1. Pt2SnS6 (space group P-31m, no. 162): rev-vdW-DF2 elastic modulus C13 17.42 GPa, elastic modulus C33 24.92 GPa, elastic modulus C44 7.78 GPa, ν_VRH 0.259
2. Bi3Sb (space group Pm, no. 6): PBEsol minimum first-shell distance around Sb 2.998 Å, first-shell Sb bond distance (max.) 3.003 Å
3. Al4In3P3As4 (space group R3m, no. 160): PET-OMAD-S+D3(BJ) (machine-learned potential) (remark: without LO-TO splitting) highest-frequency Γ mode without LO–TO splitting 391 cm^-1
4. ordered GaTe0.25Se0.5S0.25 (space group P3m1, no. 156): PBE+D3(BJ) (remark: without LO-TO splitting) highest-frequency Γ mode without LO–TO splitting 310 cm^-1